Computed values

TiVC(100) surface in I-4m2, film 8.2 angstroms in thickness by DFT-PBEsol -> work function Φ 3.9 eV
1T-Ta2CS2 in P-3m1, sheet, 2 layers by r2SCAN+rVV10 -> work function Φ 5.5 eV